Computed values

monoclinic Mg8SiGe3O16 (Pm, monoclinic) / DFT-HSE06 (remark: doubtful: it includes the strain energy of another functional's geometry) / alloy formation enthalpy from the Pnma parent compounds Mg2SiO4 and Mg2GeO4 2.469 meV atom⁻¹